Simulation summary

With DFT (r2SCAN), we obtain for intermetallic LaMn4Al8 [I4/mmm, No. 139] a ΔHf of -0.34 eV per atom.

Calculations on Sr2Fe2As3P [Pm, No. 6] with DFT (r2SCAN) yield a D_calc of 5.17 g cm⁻³ and an E_coh of 3.90 eV per atom.

With hybrid DFT (HSE06), we obtain for Au2CdZn [Fm-3m] a calculated electronic band gap of 0.00 eV.

Calculations on the cesium chromium selenide CsCr3Se4 [P6/mmm, No. 191] with DFT (r2SCAN) yield a ΔHf of -0.80 eV per atom.

Calculations on the zinc titanium nitride ZnTiN2 [P21/c, No. 14] (without spin polarization) with DFT (r2SCAN) yield a calculated electronic band gap of 1.46 eV.

Calculations on Ba3Fe2Sc2GePO5 [I4mm, No. 107] with DFT (r2SCAN) yield a largest site-resolved magnetic moment of 2.72 Bohr magnetons, a magnetization of 0.00 T, a magnitude of the spin polarization at the Fermi level of 0.00 % and an energy of the lowest non-ferromagnetic order relative to the ferromagnetic state of -247 meV per magnetic atom.

Calculations on the barium chloride BaCl2 [P-62m, No. 189] with r2SCAN+rVV10 yield a total magnetic moment per atom of 0.00 μ_B/atom.

Calculations on S6O18 [P-1, No. 2] with G₀W₀@r2SCAN yield a minimum vertical band gap from one-shot GW with spin-orbit coupling of 9.60 eV and a calculated difference between the direct and fundamental band gaps (G0W0+SOC) of 0.02 eV.

Calculations on ordered MgTe0.75S0.25 [Pmm2, No. 25] with hybrid DFT (HSE06) yield a calculated electronic band gap of 2.65 eV.

With hybrid DFT (HSE06), we obtain for RbNaCoMnSe3 [C2/m, No. 12] a V/N of 28.3 Å³ per atom.

With DFT (r2SCAN), we obtain for perovskite SrCoO3 a modulus of rigidity (G) of 78 GPa and a Young modulus of 201 GPa.

Calculations on ScMo [Pm-3m] with DFT (r2SCAN) yield a total magnetic moment per atom of 0.00 μ_B/atom.

Calculations on the cerium scandium cadmium hydride CeScCdH7 [C2/m, No. 12] with r2SCAN+rVV10 (remark: the magnetic order is undecided) yield a largest site-resolved magnetic moment of 0.73 Bohr magnetons, a magnetization of 0.10 T and a magnitude of the spin polarization at the Fermi level of 92 %.

Calculations on the barium manganese scandium sulfide BaMnSc2S5 [Pbam, No. 55] with DFT (r2SCAN) yield a V/N of 22.5 Å³ per atom.

Calculations on the beryllium aluminum tin nitride BeAl2Sn2N4 [Pmc21, No. 26] with r2SCAN+rVV10 yield a D_calc of 5.15 g cm⁻³, a ΔE vs. competing phases of 53 meV/atom, an E_coh of 5.10 eV per atom and a total DOS at the Fermi energy of 0.06 per eV per atom.

With DFT (r2SCAN), we obtain for SrCuS2O6 [P21/c, No. 14] a ΔHf of -1.77 eV per atom.

Calculations on the (001) facet of Tl3In2O5(OH)5 [Pmn21, No. 31] with r2SCAN+rVV10 (remark: may be polar) yield a surface energy γ of 0.94 J/m^2.

With r2SCAN+rVV10, we obtain for the rhodium zinc arsenide RhZn3As3 [P1, No. 1] a ΔHf of -0.26 eV per atom.

Calculations on Ta2VMnFe2Sb3 [P3m1, No. 156] (double counting: fixed, bands: r2scan, kelvin: 600) with r2SCAN+DMFT at 600 K with a fixed double counting, paramagnetic yield a paramagnetic DMFT band gap of 0.0 eV, a largest long-lived local moment of the paramagnet along a single axis from dynamical mean-field theory of 1.17 Bohr magnetons and a largest instantaneous local magnetic moment along one axis from DMFT of 2.18 Bohr magnetons.

With DFT (r2SCAN), we obtain for the yttrium palladium ruthenium oxide YPdRuO5 [Pbam, No. 55] a V/N of 11.9 Å³ per atom.

Calculations on the gallium boride GaB [P-1, No. 2] with DFT (r2SCAN) yield a D_calc of 4.88 g cm⁻³, a ΔE vs. competing phases of 74 meV/atom, an E_coh of 4.44 eV per atom and a total DOS at the Fermi energy of 0.16 per eV per atom.

With r2SCAN+rVV10, we obtain for the gold bismuth sulfide Au8Bi2S [P21/m, No. 11] (without spin polarization) a D_calc of 15.14 g cm⁻³, an E_coh of 3.53 eV per atom and a total DOS at the Fermi energy of 0.317 per eV per atom.

With DFT (r2SCAN), we obtain for intermetallic FeCo2Pd2 [I4/mmm, No. 139] a D_calc of 9.97 g cm⁻³, a ΔE vs. competing phases of 95 meV/atom, an E_coh of 4.49 eV per atom and a total DOS at the Fermi energy of 0.60 per eV per atom.

Calculations on Cu3NiO6 [C2/m] with r2SCAN+U yield a largest site-resolved magnetic moment of 1.16 Bohr magnetons, a magnetization of 0.11 T, a magnitude of the spin polarization at the Fermi level of 88 % and an energy of the lowest non-ferromagnetic order relative to the ferromagnetic state of 8 meV per magnetic atom.